Simulation summary

monoclinic HfO2(-111) hydroxylated to 2.3 bridged and 2.3 terminal OH groups/nm², surface Hf atom (bonded to 6 O, and to F of the adsorbate; 1.6 Å below the adsorbate-free surface's top heavy atom; one of 2 alike) beside intact adsorbed MoF6, adsorbate coverage of 0.76 per nm² / r2SCAN ΔSCF on r2SCAN+rVV10 geometries (remark: its lab check passed, but had no case like this; partly dissociated, with a bond stretched by over 18%; its calibration, in a metal, may not carry over; less sure for a transition metal in a compound) / Hf 4f7/2 XPS peak position on a binding-energy scale zeroed at the adsorbate-free surface's vacuum level and calibrated with one measured line: 21.60 eV